1. KAlF$_{4}$ (potassium aluminium tetrafluoride) (#127): r2SCAN electronic contribution to the dielectric constant 1.95
2. ilmenite sodium metaantimonate (#148): r2SCAN electronic contribution to the dielectric constant 3.11
3. KI$_{2}$O$_{5}$F (#4): r2SCAN electronic contribution to the dielectric constant 3.14
4. TlCuZrS$_{3}$ (#63): r2SCAN electronic contribution to the dielectric constant 9.36, lowest optical phonon frequency 30 cm-1, highest optical phonon frequency for q → 0 including the nonanalytic term 341 cm-1, maximum principal refractive index n$_{max}$ 3.23, mean Born effective charge Z* of thallium 2.31 e